Calculated properties

Nb<sub>2</sub>W<sub>2</sub>S<sub>5</sub>Se<sub>3</sub> in Cm, #8 | r2SCAN+rVV10 | average DOS within approximately ±0.4 eV of the Fermi level: 0.362 states/eV per atom
InTe in Fm-3m, Ge substituting for In, 1 in 16 | r2SCAN+SOC | average DOS within approximately ±0.4 eV of the Fermi level: 0.416 states/eV per atom
LiCrBr4 in P2/m, sheet, 3 layers | HISS | max. atomic spin moment m<sub>s</sub>: 3.060 μ_B
ZnInGeAs3 in Cm | DFT (LDA) | average DOS within approximately ±0.2 eV of the Fermi level: 0.046 states/eV per atom
CrCo<sub>5</sub> in Cm, #8, (010) surface, d<sub>slab</sub> = 3.7 Å | DFT-PBEsol (remark: doubtful) | average DOS within approximately ±0.2 eV of the Fermi level: 1.363 states/eV per atom | spin polarization near E<sub>F</sub>: -57.15 % | max. atomic spin moment m<sub>s</sub>: 1.768 μ_B
sodium hexachlorozirconate(IV) in R-3, #148, two-dimensional crystal, 4-layer-thick film | r2SCAN+D3(BJ)-ATM (remark: doubtful) | m<sub>e</sub>*: 2.62 m0
CdHg2ZnS4 in P3m1 | GAM | m<sub>e</sub>*: 0.10 m0
Ti5TaRu6 in Immm, (001) surface, 13.0 Å film | HISS | calculated bandgap energy: 0.00 eV
RhAu<sub>2</sub>Zn<sub>3</sub> in P4/mmm, #123, (110) surface, d<sub>slab</sub> = 4.3 Å | GAM | calculated bandgap energy: 0.00 eV
SrAgBiSe<sub>3</sub> in P2<sub>1</sub>/m, #11, neutral Bi vacancy defect (v<sub>Bi</sub>), 24-atom supercell, elemental reference states | DFT-HSE06 (remark: doubtful: it includes the strain energy of another functional's geometry) | defect formation energy: 3.92 eV
V<sub>2</sub>Se<sub>3</sub> in Cm, #8, (010) surface, d<sub>slab</sub> = 15.5 Å | DFT-r2SCAN (remark: doubtful: the reference from which the result counts may be unsound) | surface energy σ: -0.59 J m-2
Y<sub>5</sub>Ir<sub>2</sub>Ga in Fmmm, #69, substitutional Ta on the Y site (Ta<sub>Y</sub>) (3-fold site), sublattice concentration 1/20 | DFT-r2SCAN | a-axis lattice constant: 10.90 Å | length of lattice vector b: 10.86 Å | lattice parameter c: 13.08 Å | average nearest-neighbor distance at the 3-coordinate dopant site: 2.570 Å | relative change in volume per atom: -1.560 %